Computed values

According to HSE06, a Re atom occupying a Hf lattice site (ReHf) in m-hafnium oxide has a d_min(Re–O), q = -5 of 2.08 Å and a magnitude of the Re displacement from its lattice site for defect charge -5 of 0.61 Å.